First-principles data

## InAl2P2As in Imm2
PBEsol results
volume: 22.8 Å³/atom